Relaxed structures from a DFT study of Zr on Si's site at the 30° Shockley partial in Si (Fd-3m)

They can include metastable forms and reference structures, such as a clean host or a free molecule. Learned potentials proposed many of the starting structures, and made any amorphous part.

The defect in the perfect supercell (Si575Zr, charge +2), relaxed in r2SCAN:
576
Lattice="20.0042 -18.8602 0 20.0042 18.8602 0 0 0 15.3993" pbc="T T T"
Si 20.006 -16.499 0.003
Si 22.227 -15.72 0.004
Si 15.561 -13.35 0.004
Si 22.224 -13.36 0.004
Si 17.784 -12.57 0.004
Si 24.445 -12.581 0.005
Si 11.114 -10.213 0.002
Si 17.782 -10.212 0.004
Si 24.443 -10.22 0.008
Si 13.336 -9.43 0.004
Si 20.004 -9.43 0.006
Si 26.663 -9.439 0.011
Si 13.338 -7.071 0.002
Si 20.003 -7.071 0.005
Si 26.607 -7.075 0.05
Si 8.891 -6.289 0.001
Si 15.56 -6.288 0.004
Si 22.224 -6.288 0.011
Si 8.893 -3.93 0
Si 15.562 -3.929 0.002
Si 22.228 -3.929 0.009
Si 28.885 -3.921 0.024
Si 35.577 -3.929 0.003
Si 4.447 -3.147 0
Si 11.115 -3.147 0.002
Si 17.784 -3.145 0.005
Si 24.45 -3.144 0.016
Si 4.446 -0.788 0
Si 11.116 -0.788 0.001
Si 17.785 -0.786 0.002
Si 24.451 -0.785 0.01
Si 37.793 -0.779 0.002
Si 0.005 0.001 0.003
Si 6.669 -0.006 0.002
Si 13.338 -0.005 0.001
Si 20.006 -0.001 0.005
Si 26.672 0 0.015
Si 33.345 0.013 0.012
Si 6.667 2.352 0.002
Si 20.006 2.358 0
Si 26.673 2.36 0.007
Si 33.344 2.371 0.008
Si 8.89 3.134 0.003
Si 22.227 3.142 0.004
Si 28.893 3.148 0.011
Si 35.567 3.152 0.006
Si 8.888 5.492 0.002
Si 28.894 5.507 0.004
Si 11.113 6.275 0.001
Si 24.449 6.285 0.002
Si 31.117 6.288 0.005
Si 11.12 8.632 0.003
Si 26.671 9.429 0.001
Si 17.789 15.72 0
Si 28.802 -6.281 0.094
Si 31.077 -3.055 0.099
Si 31.1 -0.716 0.051
Si 32.23 -6.29 1.794
Si 18.893 -15.717 1.929
Si 18.892 -13.358 1.929
Si 25.56 -13.363 1.928
Si 14.448 -12.57 1.931
Si 21.113 -12.576 1.93
Si 14.449 -10.211 1.928
Si 21.111 -10.217 1.931
Si 27.78 -10.22 1.931
Si 10.002 -9.431 1.928
Si 16.671 -9.429 1.93
Si 23.332 -9.434 1.935
Si 29.999 -9.432 1.92
Si 10.005 -7.072 1.924
Si 16.672 -7.071 1.929
Si 23.308 -7.075 1.95
Si 30.009 -7.07 1.948
Si 12.226 -6.289 1.927
Si 18.894 -6.288 1.933
Si 5.559 -3.93 1.924
Si 12.228 -3.929 1.926
Si 18.896 -3.93 1.929
Si 25.554 -3.928 1.945
Si 32.228 -3.931 1.949
Si 7.781 -3.147 1.926
Si 14.45 -3.146 1.928
Si 21.118 -3.145 1.935
Si 34.449 -3.139 1.921
Si 1.114 -0.786 1.926
Si 7.782 -0.788 1.926
Si 14.451 -0.787 1.925
Si 21.118 -0.786 1.93
Si 27.78 -0.778 1.945
Si 34.454 -0.78 1.931
Si 3.336 -0.003 1.927
Si 10.004 -0.005 1.927
Si 16.672 -0.003 1.927
Si 23.34 -0.001 1.936
Si 36.676 0.003 1.927
Si 3.335 2.356 1.927
Si 10.004 2.354 1.925
Si 16.672 2.357 1.921
Si 23.34 2.358 1.928
Si 29.999 2.39 1.949
Si 36.676 2.362 1.929
Si 5.556 3.139 1.928
Si 12.226 3.138 1.924
Si 18.893 3.143 1.924
Si 25.561 3.142 1.934
Si 32.229 3.151 1.935
Si 12.226 5.497 1.921
Si 18.892 5.503 1.916
Si 25.562 5.501 1.926
Si 32.23 5.51 1.931
Si 7.777 6.28 1.927
Si 14.434 6.316 1.895
Si 21.114 6.286 1.922
Si 27.783 6.287 1.931
Si 21.113 8.645 1.915
Si 27.784 8.646 1.925
Si 14.414 8.69 1.855
Si 16.647 9.444 1.897
Si 23.336 9.428 1.922
Si 16.617 11.805 1.855
Si 23.339 11.788 1.919
Si 18.858 12.573 1.893
Si 25.561 12.571 1.924
Si 18.896 14.933 1.92
Si 21.118 15.715 1.923
Si 25.517 -6.288 1.968
Si 27.776 -3.139 1.952
Si 29.99 0.042 1.969
Si 8.893 -6.289 3.849
Si 8.894 -3.93 3.849
Si 35.561 -3.928 3.841
Si 4.447 -3.146 3.849
Si 4.448 -0.787 3.85
Si 11.117 -0.787 3.85
Si 17.786 -0.789 3.849
Si 37.788 -0.784 3.85
Si 13.338 2.356 3.847
Si 20.007 2.358 3.848
Si 15.556 3.152 3.838
Si 8.891 5.499 3.849
Si 15.55 5.518 3.821
Si 22.228 5.5 3.845
Si 11.112 6.285 3.845
Si 17.775 6.293 3.836
Si 11.112 8.647 3.841
Si 24.45 8.643 3.845
Si 17.768 8.654 3.822
Si 13.33 9.441 3.812
Si 19.994 9.432 3.835
Si 13.317 11.802 3.765
Si 19.985 11.791 3.819
Si 26.677 11.788 3.845
Si 15.544 12.572 3.812
Si 22.215 12.572 3.836
Si 22.229 14.931 3.846
Si 17.78 15.716 3.845
Si 20.005 -16.502 3.852
Si 22.227 -15.719 3.853
Si 15.559 -13.356 3.854
Si 22.227 -13.36 3.853
Si 17.78 -12.574 3.855
Si 24.449 -12.577 3.854
Si 11.114 -10.212 3.853
Si 17.78 -10.215 3.855
Si 24.448 -10.218 3.856
Si 13.336 -9.43 3.854
Si 20.002 -9.432 3.858
Si 26.669 -9.434 3.857
Si 13.337 -7.071 3.852
Si 19.995 -7.073 3.864
Si 26.67 -7.075 3.867
Si 15.559 -6.288 3.854
Si 22.212 -6.288 3.874
Si 28.895 -6.291 3.874
Si 15.562 -3.929 3.852
Si 22.226 -3.929 3.862
Si 28.898 -3.931 3.869
Si 11.116 -3.146 3.851
Si 17.785 -3.148 3.855
Si 24.448 -3.143 3.87
Si 31.119 -3.143 3.875
Si 24.449 -0.784 3.864
Si 31.119 -0.78 3.867
Si 0.001 -0.001 3.851
Si 6.67 -0.004 3.851
Si 13.339 -0.004 3.85
Si 20.007 -0.002 3.855
Si 26.67 0.002 3.87
Si 33.341 0.003 3.857
Si 6.669 2.356 3.851
Si 26.672 2.361 3.861
Si 33.341 2.362 3.856
Si 8.891 3.139 3.85
Si 22.228 3.141 3.853
Si 35.563 3.145 3.855
Si 28.889 3.157 3.873
Si 28.892 5.513 3.861
Si 24.45 6.284 3.852
Si 31.117 6.289 3.857
Si 26.672 9.429 3.85
Si 32.234 -6.292 5.729
Si 14.444 8.65 5.738
Si 16.664 11.79 5.738
Si 18.893 -15.717 5.778
Si 18.893 -13.358 5.778
Si 25.561 -13.361 5.777
Si 14.446 -12.573 5.779
Si 21.115 -12.575 5.779
Si 14.447 -10.214 5.778
Si 21.115 -10.216 5.78
Si 27.785 -10.219 5.778
Si 10.001 -9.43 5.778
Si 16.668 -9.431 5.78
Si 23.338 -9.433 5.783
Si 10.003 -7.071 5.775
Si 16.666 -7.072 5.781
Si 23.342 -7.074 5.789
Si 30.012 -7.075 5.795
Si 12.225 -6.288 5.777
Si 18.886 -6.288 5.787
Si 25.568 -6.291 5.797
Si 5.56 -3.929 5.771
Si 12.227 -3.93 5.775
Si 18.895 -3.929 5.782
Si 25.566 -3.932 5.791
Si 32.233 -3.932 5.795
Si 7.782 -3.146 5.775
Si 14.449 -3.147 5.777
Si 21.118 -3.144 5.788
Si 27.788 -3.148 5.796
Si 34.454 -3.144 5.773
Si 1.113 -0.786 5.773
Si 7.782 -0.787 5.774
Si 14.451 -0.788 5.773
Si 21.117 -0.785 5.782
Si 27.788 -0.788 5.791
Si 34.454 -0.784 5.779
Si 3.336 -0.002 5.775
Si 10.004 -0.004 5.775
Si 16.673 -0.005 5.77
Si 23.339 -0.001 5.788
Si 30.01 -0.005 5.797
Si 36.676 0 5.777
Si 3.335 2.357 5.776
Si 10.004 2.355 5.773
Si 16.673 2.354 5.758
Si 23.339 2.358 5.78
Si 30.008 2.357 5.789
Si 36.676 2.36 5.777
Si 5.557 3.14 5.777
Si 12.226 3.14 5.772
Si 18.893 3.143 5.77
Si 25.561 3.141 5.787
Si 32.229 3.144 5.783
Si 12.225 5.5 5.767
Si 18.892 5.504 5.759
Si 25.561 5.501 5.779
Si 32.229 5.504 5.78
Si 7.78 6.282 5.776
Si 14.445 6.287 5.755
Si 21.114 6.286 5.767
Si 27.78 6.292 5.784
Si 21.113 8.645 5.758
Si 27.782 8.65 5.777
Si 10.003 9.425 5.773
Si 16.667 9.43 5.756
Si 23.336 9.429 5.768
Si 23.342 11.788 5.755
Si 18.889 12.573 5.754
Si 25.563 12.572 5.767
Si 18.893 14.932 5.766
Si 21.116 15.715 5.771
Si 20.006 -16.501 7.701
Si 22.228 -15.718 7.702
Si 15.559 -13.357 7.702
Si 22.228 -13.359 7.702
Si 17.781 -12.573 7.703
Si 24.45 -12.576 7.703
Si 11.113 -10.213 7.702
Si 17.781 -10.214 7.703
Si 24.451 -10.217 7.705
Si 13.335 -9.43 7.703
Si 20.003 -9.431 7.705
Si 26.674 -9.436 7.706
Si 13.335 -7.071 7.702
Si 20.005 -7.072 7.706
Si 26.685 -7.077 7.721
Si 8.889 -6.289 7.7
Si 15.556 -6.287 7.705
Si 22.227 -6.289 7.712
Si 28.913 -6.292 7.735
Si 8.892 -3.93 7.699
Si 15.56 -3.928 7.702
Si 22.234 -3.93 7.712
Si 28.904 -3.934 7.721
Si 35.569 -3.929 7.693
Si 31.127 -3.16 7.735
Si 4.449 -3.145 7.697
Si 11.115 -3.148 7.701
Si 17.782 -3.143 7.704
Si 24.459 -3.147 7.719
Si 4.449 -0.786 7.698
Si 11.116 -0.789 7.699
Si 17.783 -0.784 7.699
Si 24.455 -0.788 7.712
Si 31.126 -0.794 7.721
Si 37.79 -0.784 7.699
Si 0.003 0 7.7
Si 6.671 -0.004 7.7
Si 13.338 -0.007 7.699
Si 20.004 0 7.704
Si 26.678 -0.008 7.719
Si 33.344 -0.001 7.707
Si 6.67 2.355 7.7
Si 13.338 2.352 7.693
Si 20.004 2.36 7.697
Si 26.675 2.354 7.711
Si 33.342 2.36 7.705
Si 8.892 3.137 7.7
Si 15.564 3.125 7.684
Si 22.225 3.144 7.703
Si 28.895 3.144 7.711
Si 35.564 3.144 7.703
Si 8.892 5.497 7.699
Si 15.569 5.478 7.665
Si 22.225 5.503 7.695
Si 28.895 5.504 7.705
Si 11.114 6.278 7.696
Si 17.784 6.282 7.687
Si 24.447 6.287 7.701
Si 31.116 6.288 7.704
Si 11.116 8.638 7.693
Si 17.784 8.643 7.678
Si 24.447 8.646 7.694
Si 13.34 9.414 7.678
Si 20.007 9.427 7.686
Si 26.669 9.432 7.701
Si 13.354 11.777 7.65
Si 20.028 11.786 7.664
Si 26.67 11.79 7.695
Si 15.573 12.572 7.677
Si 22.242 12.573 7.682
Si 22.232 14.932 7.693
Si 17.787 15.717 7.696
Si 18.895 -15.716 9.627
Si 18.893 -13.357 9.626
Si 25.561 -13.362 9.626
Si 14.448 -12.571 9.627
Si 21.115 -12.575 9.627
Si 14.448 -10.212 9.627
Si 21.114 -10.216 9.628
Si 27.784 -10.223 9.628
Si 10 -9.431 9.627
Si 16.67 -9.429 9.628
Si 23.336 -9.434 9.63
Si 10.001 -7.071 9.624
Si 16.671 -7.07 9.628
Si 23.338 -7.075 9.635
Si 12.223 -6.288 9.627
Si 18.892 -6.287 9.63
Si 25.563 -6.294 9.642
Si 32.282 -6.327 9.612
Si 5.558 -3.93 9.622
Si 12.226 -3.929 9.626
Si 18.895 -3.927 9.628
Si 25.575 -3.934 9.646
Si 7.78 -3.148 9.625
Si 14.448 -3.146 9.627
Si 21.118 -3.144 9.633
Si 34.466 -3.143 9.627
Si 1.118 -0.783 9.622
Si 7.78 -0.79 9.624
Si 14.449 -0.787 9.624
Si 21.117 -0.784 9.629
Si 27.794 -0.795 9.647
Si 34.458 -0.782 9.628
Si 3.339 -0.001 9.624
Si 10.003 -0.009 9.624
Si 16.671 -0.003 9.625
Si 23.34 -0.001 9.633
Si 30.012 0.002 9.641
Si 36.68 0.001 9.626
Si 10.002 2.349 9.623
Si 3.337 2.358 9.625
Si 16.672 2.356 9.618
Si 23.338 2.359 9.627
Si 30.009 2.364 9.635
Si 36.677 2.361 9.626
Si 5.558 3.139 9.626
Si 12.225 3.13 9.621
Si 18.893 3.142 9.623
Si 25.56 3.142 9.632
Si 32.23 3.148 9.629
Si 12.227 5.487 9.616
Si 18.893 5.501 9.615
Si 25.56 5.502 9.625
Si 32.23 5.507 9.627
Si 14.462 6.237 9.591
Si 7.78 6.277 9.627
Si 21.114 6.286 9.621
Si 27.781 6.288 9.629
Si 14.472 8.581 9.57
Si 21.116 8.645 9.614
Si 27.782 8.647 9.624
Si 10.006 9.413 9.627
Si 16.678 9.421 9.607
Si 23.337 9.429 9.621
Si 16.735 11.785 9.57
Si 23.34 11.788 9.616
Si 18.939 12.573 9.59
Si 25.561 12.572 9.622
Si 18.905 14.933 9.616
Si 21.124 15.718 9.62
Si 30.034 -7.089 9.666
Si 32.252 -3.948 9.666
Si 27.805 -3.16 9.655
Si 13.573 11.612 11.392
Si 20.008 -16.498 11.55
Si 8.892 -3.93 11.549
Si 35.581 -3.921 11.543
Si 4.447 -3.147 11.549
Si 4.446 -0.789 11.549
Si 11.115 -0.788 11.55
Si 37.797 -0.777 11.549
Si 0.009 0.003 11.549
Si 6.668 -0.007 11.55
Si 6.666 2.35 11.55
Si 13.338 2.354 11.547
Si 20.005 2.358 11.549
Si 8.89 3.13 11.549
Si 15.561 3.136 11.547
Si 8.887 5.486 11.549
Si 15.561 5.494 11.538
Si 22.226 5.502 11.546
Si 11.112 6.265 11.545
Si 17.782 6.283 11.542
Si 11.112 8.623 11.543
Si 17.784 8.642 11.537
Si 24.449 8.645 11.546
Si 13.368 9.308 11.499
Si 20.005 9.428 11.541
Si 20.011 11.787 11.537
Si 26.672 11.788 11.547
Si 15.674 12.579 11.499
Si 22.231 12.571 11.544
Si 22.23 14.93 11.546
Si 17.797 15.722 11.545
Si 22.229 -15.718 11.551
Si 15.561 -13.352 11.551
Si 22.226 -13.359 11.551
Si 17.784 -12.57 11.552
Si 24.448 -12.58 11.552
Si 11.113 -10.213 11.551
Si 17.783 -10.212 11.552
Si 24.445 -10.219 11.553
Si 13.336 -9.43 11.553
Si 20.005 -9.429 11.554
Si 26.671 -9.448 11.557
Si 13.336 -7.071 11.551
Si 20.003 -7.071 11.554
Si 26.663 -7.086 11.57
Si 8.89 -6.289 11.551
Si 15.559 -6.288 11.553
Si 22.225 -6.287 11.558
Si 28.893 -6.324 11.608
Si 15.561 -3.929 11.551
Si 22.23 -3.928 11.557
Si 28.922 -3.945 11.597
Si 11.114 -3.147 11.551
Si 17.783 -3.145 11.554
Si 24.453 -3.145 11.563
Si 31.148 -3.122 11.604
Si 17.784 -0.786 11.55
Si 24.452 -0.785 11.558
Si 31.129 -0.761 11.571
Si 13.337 -0.005 11.551
Si 20.006 -0.001 11.554
Si 26.674 -0.001 11.563
Si 33.356 0.011 11.556
Si 26.673 2.359 11.556
Si 33.344 2.37 11.553
Si 22.227 3.143 11.553
Si 28.893 3.147 11.558
Si 35.568 3.15 11.552
Si 28.894 5.506 11.553
Si 24.448 6.286 11.551
Si 31.117 6.288 11.554
Si 26.671 9.43 11.55
Zr 31.809 -5.982 12.735
Si 18.908 -15.7 13.477
Si 25.538 -13.389 13.477
Si 18.9 -13.345 13.477
Si 14.448 -12.572 13.478
Si 21.121 -12.568 13.478
Si 27.739 -10.282 13.481
Si 14.448 -10.212 13.476
Si 21.117 -10.211 13.478
Si 10.001 -9.431 13.477
Si 16.671 -9.43 13.478
Si 23.339 -9.431 13.481
Si 10.003 -7.071 13.475
Si 16.671 -7.071 13.477
Si 23.334 -7.072 13.482
Si 12.225 -6.289 13.477
Si 18.892 -6.287 13.48
Si 25.554 -6.287 13.496
Si 5.558 -3.93 13.473
Si 12.227 -3.929 13.475
Si 18.895 -3.928 13.478
Si 25.561 -3.929 13.489
Si 7.78 -3.147 13.475
Si 14.449 -3.146 13.477
Si 21.118 -3.144 13.483
Si 27.783 -3.143 13.499
Si 34.545 -3.058 13.483
Si 1.111 -0.789 13.475
Si 7.781 -0.788 13.475
Si 14.45 -0.787 13.475
Si 21.118 -0.785 13.479
Si 27.785 -0.782 13.488
Si 34.497 -0.717 13.481
Si 3.331 -0.01 13.475
Si 10.003 -0.006 13.476
Si 16.672 -0.004 13.476
Si 23.34 -0.001 13.483
Si 30.003 0.009 13.497
Si 36.711 0.042 13.477
Si 3.326 2.346 13.476
Si 10.003 2.353 13.475
Si 16.672 2.356 13.472
Si 23.339 2.358 13.477
Si 30.006 2.369 13.482
Si 36.693 2.391 13.477
Si 5.545 3.12 13.477
Si 12.225 3.136 13.474
Si 18.893 3.142 13.474
Si 25.561 3.143 13.482
Si 32.23 3.147 13.481
Si 12.226 5.494 13.473
Si 18.893 5.501 13.468
Si 25.561 5.502 13.476
Si 32.23 5.507 13.478
Si 7.751 6.235 13.477
Si 14.449 6.277 13.468
Si 21.115 6.286 13.472
Si 27.782 6.288 13.478
Si 14.447 8.634 13.471
Si 21.115 8.645 13.467
Si 27.783 8.647 13.475
Si 9.952 9.309 13.482
Si 16.666 9.429 13.458
Si 23.337 9.428 13.472
Si 16.679 11.791 13.47
Si 23.34 11.788 13.47
Si 18.899 12.571 13.466
Si 25.562 12.571 13.474
Si 18.897 14.93 13.472
Si 21.117 15.713 13.473
Si 29.787 -7.246 13.631
Si 32.31 -3.643 13.63
Si 13.15 11.924 15.071
Si 13.298 9.536 15.329
Si 15.446 12.571 15.328
Si 13.338 2.354 15.398
Si 15.559 3.139 15.397
Si 15.559 5.498 15.39
Si 22.227 5.501 15.396
Si 17.779 6.288 15.392
Si 17.776 8.649 15.384
Si 24.449 8.645 15.397
Si 20 9.43 15.39
Si 20.006 11.789 15.388
Si 26.673 11.788 15.398
Si 22.228 12.572 15.395
Si 22.229 14.93 15.397
